Simulation summary

formula	space group	system	functional	result
NaZnF3	Pnma	-	r²SCAN	shear modulus 35 GPa; Young's modulus 92 GPa
Cs2V2HBr5	#40	-	r²SCAN+U	volume 31.1 Å³ per atom
MnCr2O8	#147	-	r²SCAN+U+rVV10	computed least direct gap 1.81 eV
NbCo2Au	#225	double counting: fixed, kelvin: 600	PBEsol+DMFT at 600 K with a fixed double counting, paramagnetic	paramagnet's gap by DMFT 0.0 eV; mass enhancement by DMFT 1.6; electronic heat capacity coefficient γ by DMFT, per formula unit 6.9 mJ/(mol K²); paramagnet's largest lasting local moment along one axis by DMFT 0.3 μB; largest instantaneous local moment along one axis by DMFT 1.74 μB
In2TiBr6	#128	-	HSE06	computed least direct gap 1.89 eV
RbNa(BF4)2	P-3	-	HSE06	computed band gap 10.21 eV
BiO2	#33	-	r²SCAN	net magnetic moment 0.00 μB per atom
CuAuBr4	#2	-	r²SCAN+rVV10	density 5.80 g/cm³; energy above competing phases 12 meV/atom; cohesive energy 2.59 eV/atom